DFT results

(101)-oriented alpha-cristobalite SiO2 with 4.9 Q3 Si-OH surface sites per nm², band of the bend of CH bonded to two C and Hf (mixed with the C-C stretch of CH bonded to two C and Hf; the 2nd highest in wavenumber of 5 such; 2 modes per cell) at the reacting site after the step O-Hf(C5H5)(NMe2)(OH)* + H2O → O-Hf(C5H5)(OH)2* + HNMe2 (earlier: HfCp(NMe2)3 binds at O-H and loses NMe2 as HNMe2, then H2O replaces the grafted group's NMe2 with OH, releasing HNMe2), slab model with a cell area of 1.6 nm² / rev-vdW-DF2 (remark: not checked against measurements; the product may have lower forms) / IR band intensity per simulation cell (electric field along the surface normal): 4.6 km/mol